Computed values

| compound | space group | case | functional | calculated band gap [eV] |
|---|---|---|---|---|
| ordered Na$_{0.5}$Li$_{0.5}$ScS$_{2}$ | P3m1, No. 156 | under 4 GPa | GW (G0W0 from r2SCAN) | 3.0 |